Computed values

1. monoclinic HfO₂(001)/amorphous SiO₂ stack, Hf atom (bonded to 6 O at 2.02 to 2.39 Å and 1 N at 2.10 Å; bonded to the added N; 1.3 Å into the monoclinic HfO2 from the interface) at an O vacancy with added N (charge -1; 0.3 Å into the monoclinic HfO2 from the interface) in a stack: HSE06 hybrid DFT (remark: one small model of the interface) intrinsic-atomic-orbital (IAO) charge of Hf (ground state) 1.52 e
2. HfO₂-on-silicon system with (001) substrate orientation, Hf atom (bonded to 6 O at 2.01 to 2.41 Å; 3.6 Å from the defect's centre; 5.6 Å into the amorphous HfO2 from the interface) at an O vacancy (charge +2; 6.6 Å into the amorphous HfO2 from the interface) in a stack: HSE06 hybrid DFT (remark: one small model of the interface) intrinsic-atomic-orbital (IAO) charge of Hf (ground state) 1.55 e